Computed values

We ran transition-state theory on HSE06-D3(BJ)//r²SCAN+rVV10 on tetrakis(tert-butoxo)hafnium adsorbed on a full inhibitor layer of trimethoxy(propyl)silane (bound by Si(nPr)(OMe)3 + H* → SiC5H13O2* + CH4O; 2.8 per nm²), less one molecule per cell, on a-SiO2 (4.1 OH/nm²) (A = 1.45 nm² per cell) (remark: not checked against measurements; crowded by its periodic images; one patch of a glass that a learned potential made; the slab has a lower form; with estimated vibrations) and found that its Arrhenius activation energy of molecular desorption (250 °C) is 0.91 eV, its log10 of the rate constant of molecular desorption in s⁻¹ (150 °C) is 10.0 and its log10 of the rate constant of molecular desorption in s⁻¹ (250 °C) is 12.1. When the reaction B-N + H2 → B-H + H-N of one molecule with one B-N bond in a-SiBCN (8 at.% H, Si28B24N54C8H10 supercell) (single site picked for low TS energy, d(B–N) = 1.55 Å, attacked B coordination 3 N, leaving N coordination 2 B + 1 Si, angles to the bond at that N = 105°, 118°) is calculated with r²SCAN+rVV10 (remark: the glass is a bond-switching model; this glass's gap and easiest reactions may be those of defects), the theoretical gap of the cell at Γ (before the molecule comes) is 2.74 eV, the theoretical gap of the cell at Γ (with the molecule beside it, before it reacts) is 2.73 eV, the theoretical gap of the cell at Γ (at the transition state) is 2.76 eV and the theoretical gap of the cell at Γ (in the product) is 2.85 eV. When Fe on Ga's site in InGaZnO4 in P2/m (Ga and Zn ordered in rows, charge 0, spin 5/2, about Cs symmetry, nucleus: Fe with 5 O at 1.89 to 2.17 Å, part of the defect and with the most spin) is calculated with HSE06, the net spin on the atom (in its Voronoi cell) is 4.253 electrons, the net s spin on the atom (in its PAW sphere) is 0.013 electrons, the net p spin on the atom (in its PAW sphere) is 0.046 electrons and the net d spin on the atom (in its PAW sphere) is 4.138 electrons. We ran RPBE on r²SCAN geometries on substitutional Pb on the Ta site at the maximum of the generalized stacking fault energy (GSFE) curve for 1/2[1-11] slip on the (110) plane in Ta in Im-3m (remark: not checked against measurements) and found that its segregation energy (on the site nearest the fault plane, negative if bound) is -0.062 eV. We ran optB88-vdW//rev-vdW-DF2 on *HCN → *CH + *N on Ru(0001) predosed with fluorine to 7.9 atoms nm⁻² (in-plane cell area 1.02 nm²) (remark: not checked against measurements) and found that its reaction energy (each species adsorbed separately) is -1.24 eV. We ran r2SCAN on an In atom (bonded to 5 O; 3.96 Å from the defect) at an O vacancy holding one H (charge +1; as H on metal; the missing O was bonded to 3 In; nearest metals In at 2.0 Å, In at 2.3 Å, In at 2.4 Å, In at 3.1 Å and In at 3.6 Å) in amorphous In-Ga-Zn oxide (In:Ga:Zn = 10:1:1) (remark: such values missed their lab check, which had only other elements; a learned potential made the glass) and found that its quadrupole coupling C_Q of ¹¹⁵In is 101 MHz and its field-gradient asymmetry η is 0.45. We ran vdW-DF2 on pyrrole adsorbed on bare Mo(110) (coverage 0.89 × 10¹⁴ cm⁻², molecular state) (remark: the same calculation in r2SCAN+rVV10 missed its lab check) and found that its adsorption energy (negative if bound) is -0.89 eV. We ran ωB97X-D3(BJ) on gaseous Mo(NtBu)2(NMe2)2⁺ (doublet, cation of: bis(tert-butylimido)bis(dimethylamido)molybdenum) and found that its shortest Mo-N distance (center to ligand) is 1.717 Å, its longest Mo-N distance (center to ligand) is 2.099 Å, its smallest N-Mo-N angle is 103 degrees and its largest N-Mo-N angle is 114 degrees. When gaseous Bi(SiH3)2 (name: bis(silyl)bismuth) is calculated with binary-encounter-Bethe (BEB) theory on Hartree-Fock orbitals with an ωB97M-V threshold (remark: not checked against measurements), the peak total electron-impact ionization cross section is 14.4 Å² and the electron energy at the peak of the ionization cross section is 53 eV. We ran PBEsol on a random distribution of hafnium vacancies in HfN in Fm-3m (12.0 defects per 100 lattice sites, i.e. 24% of the Hf sublattice) and found that its shortest distance from Hf to the nearest Hf is 2.89 Å, its shortest distance from Hf to the nearest N is 1.89 Å and its shortest distance from N to the nearest N is 2.53 Å. We ran B2GP-PLYP-D3(BJ)//ωB97X-D3(BJ) on the gas-phase dissociation AlCpCl2 → AlCl2 + Cp (remark: not checked against measurements) and found that its bond dissociation energy at 0 K is 3.40 eV. When Lu-substituted wurtzite GaN (16.7% cation-site substitution) ((0001) film, 0% biaxial strain, one Ga40Lu8N48 SQS, single-domain) is calculated with PBEsol (remark: not checked against measurements), the piezoelectric constant e33 is 1.21 C/m², the piezoelectric constant e31 is -0.50 C/m², the piezoelectric constant e15 is -0.29 C/m² and the piezoelectric constant e31,f of a clamped film is -0.97 C/m². When zinc blende ZnO with Ca on 8.33% of the cation sites (stress-free, one quasi-random Zn44Ca4O48 cell) is calculated with r²SCAN+rVV10, the mean Bader charge of Zn is 1.27 e, the mean Bader charge of Ca is 1.53 e and the mean Bader charge of O is -1.29 e. We ran ωB97M-V//ωB97X-D3(BJ) on CO elimination from gaseous Ru(C2H4)(CO)2⁺ yielding Ru(C2H4)(CO)⁺ (remark: not checked against measurements; unsure, as CCSD(T) disagrees) and found that its dissociation energy at 0 K is 1.57 eV. We ran ωB97X-D3(BJ) on gaseous SnMe (name: methyltin) and found that its zero-point energy is 0.923 eV, its lowest harmonic wavenumber is 476 cm-1 and its highest harmonic wavenumber is 3140 cm-1. When interstitial H in amorphous In-Ga oxide (In:Ga = 1:1) (180-atom sample no. 6, Fermi level at the conduction band minimum, against ½H2) is calculated with HISS (remark: a learned potential made the glass; not checked against measurements), the formation energy at the most stable site (charge +1) is -0.77 eV and the formation energy at the most stable site (charge -1, counting only the hydride at -1) is 0.58 eV. When the MoBr2 + CO dissociation channel of the isolated MoBr2(CO) molecule is calculated with r²SCAN-D4//ωB97X-D3(BJ) (remark: not checked against measurements), the bond dissociation energy at 0 K is 1.33 eV. When atomic F adsorbed on Ru/Si-terminated CsCl-type RuSi(110) is calculated with detailed balance with unit sticking on optB88-vdW//rev-vdW-DF2 (remark: the same calculation in rev-vdW-DF2 missed its lab check on binding energies), the log10 of the desorption rate constant in s⁻¹ (200 °C) is -36.1, the log10 of the desorption rate constant in s⁻¹ (300 °C) is -27.3 and the log10 of the desorption rate constant in s⁻¹ (400 °C) is -21.1. We ran r²SCAN on HSE06 geometries on a Co_Si center in Si-I (charge -1, spin 1, about Cs symmetry, nucleus: Si with 4 Si at 2.34 to 2.36 Å, 5.93 Å from the atom with the most spin) and found that its net spin on the atom (in its Voronoi cell) is 0.019 electrons. When the gas-phase dissociation Si(nBu)Cl2 → Si(nBu)Cl + Cl is calculated with PBE0-D3(BJ)//ωB97X-D3(BJ) (remark: not checked against measurements), the bond dissociation energy at 0 K is 3.52 eV. When a Hf_Ga center in β-Ga2O3 in C2/m (at the 4i position with 6 O nearest neighbours, average bond length 2.00 Å, under the growth conditions giving the lowest formation energy, Δμ(Hf) = -4.68 eV, Δμ(Ga) = -0.17 eV vs. the elemental references) is calculated with r²SCAN with HSE06 band edges (remark: not checked against measurements), the formation energy with Fermi level at valence band top (charge +1) is -2.70 eV and the formation energy with Fermi level in mid gap is -0.60 eV. We ran PBEsol on HSE06 geometries on a Ti_Hf center in monoclinic HfO2 (charge -2, spin 1, about C1 symmetry, nucleus: Hf with 7 O at 2.06 to 2.25 Å, 4.02 Å from the atom with the most spin) and found that its net spin on the atom (in its Voronoi cell) is 0.008 electrons. We ran r²SCAN+rVV10 on an N atom (in NH4, which has no bond to the surface; bonded to 4 H; donating 3 H bonds to O) of reacted NH3 (turned into NH4 (with H from the slab, with no bond to the surface)) on surface-hydroxylated anatase TiO2(001) (4.7 OH_t/nm²) (surface concentration Γ = 0.78 nm⁻²) (remark: the real surface's full reconstruction is left out; other products may be lower) and found that its shortest bond length N-H is 1.01 Å, its longest bond length N-H is 1.07 Å, its shortest hydrogen-bond length from H to its acceptor (donated to O) is 1.60 Å and its height above the adsorbate-free surface's top heavy atom is 1.4 Å. We ran r²SCAN-D4//ωB97X-D3(BJ) on cleavage of the AlHF–H bond in gas-phase AlH2F (remark: not checked against measurements) and found that its bond dissociation energy at 0 K is 3.40 eV. We ran r²SCAN+rVV10 on an unsupported 5-cation-layer Hf0.5Zr0.5O2 (111) slab cleaved from the monoclinic P21/c phase (Hf/Zr alternating plane by plane, after adsorption of 1 HCl per side per 49 Å² cell) (remark: not checked against measurements; sensitive to the arrangement of H) and found that its mean bond length of Cl bound to 1 cation (at the face with the lower vacuum level) is 2.48 Å, its mean Bader charge of Cl bound to 1 cation (at the face with the lower vacuum level) is -0.68 e, its mean bond length of O bound to 2 cations (at the face with the lower vacuum level) is 2.01 Å, its mean Bader charge of O bound to 2 cations (at the face with the lower vacuum level) is -1.27 e, its mean bond length of O bound to 3 cations (at the face with the lower vacuum level) is 2.13 Å and its mean Bader charge of O bound to 3 cations (at the face with the lower vacuum level) is -1.31 e. We ran PW6B95-D3(BJ)//ωB97X-D3(BJ) on the homogeneous gas reaction in which W(CO)5 oxidatively adds NH3 to afford WH(NH2)(CO)5 (remark: the same calculation in ωB97M-V missed its lab check on activation energies) and found that its activation enthalpy at 298 K (from separated reactants, singlet path) is 87.5 kJ/mol. We ran r²SCAN-D4//ωB97X-D3(BJ) on the gas-phase DEA channel SiCl3(O2CH) + e⁻ → SiCl3⁻ + O2CH (remark: not checked against measurements) and found that its thermochemical threshold energy at 0 K is 1.87 eV. When a Ba_Al center in alpha-Al2O3 in R-3c (charge state -1, off-center Ba, free-carrier scattering neglected, defect concentration 1×10²⁰ cm⁻³, directionally averaged) is calculated with HSE06 (partly with r²SCAN force constants) + T-matrix and Boltzmann transport (remark: the same calculation in r2SCAN missed its lab check on dopants that give free carriers; the defect's scattering is probably a little low), the reduction of the lattice thermal conductivity at 300 K is 34 % and the added thermal resistivity at 300 K is 14 m K/kW. We ran rev-vdW-DF2 on r²SCAN+rVV10 geometries on one Mn atom on free-standing monolayer h-BN with a single B vacancy (remark: the same calculation in r2SCAN+rVV10 missed its lab check) and found that its binding energy (at its deepest site, against the free atom, positive if bound) is 8.31 eV, its energy relative to the free atom (at the transition state for passing through) is -7.57 eV, its energy relative to an adatom on the pristine sheet (at its deepest site) is -8.15 eV and its energy relative to an adatom on the pristine sheet (at the transition state for passing through) is -7.41 eV. When a Ga atom (neighbours O at 1.90, 1.92, 1.97 and 2.01 Å; nearest metal Ga at 2.90 Å; 1.92 Å from the defect) with the most spin in its sphere at an O vacancy (charge +1; the missing O was bonded to 3 Ga; nearest metals Ga at 1.7 Å, Ga at 1.9 Å, Ga at 2.2 Å, Ga at 3.4 Å and Ga at 3.5 Å) in amorphous In-Ga-O with In:Ga = 1:5 is calculated with r2SCAN (remark: a learned potential made the glass; this form is never the stable one in HSE06), the net s spin on the atom (in its PAW sphere) is 0.066 electrons, the net p spin on the atom (in its PAW sphere) is 0.077 electrons and the net d spin on the atom (in its PAW sphere) is 0.012 electrons. When O-deficient site (V_O) with 2 H added, close to the a-Al2O3/a-InGaZnO4 interface (in the amorphous InGaZnO4, 1.5 Å away from interface 1) is calculated with HSE06 (remark: one site in one model; the passivant doesn't stay bonded at the defect; this method missed its lab check), the isotropic Ga-69 hyperfine coupling of the atom with the most spin (charge state +3) is 1568.4 MHz. We ran r²SCAN+rVV10 on the 180° domain wall on (100) in polar orthorhombic (Pca21) ZrO2 (with the tetragonal pattern reversed and the polar layers in register, at -3% biaxial strain across the polar axis) (remark: not checked against measurements) and found that its theoretical band gap (of a single domain, on the supercell's k-mesh) is 4.29 eV, its theoretical band gap (with the walls, on the supercell's k-mesh) is 4.16 eV, its valence band edge relative to a single domain's is 0.06 eV and its conduction band edge relative to a single domain's is -0.07 eV.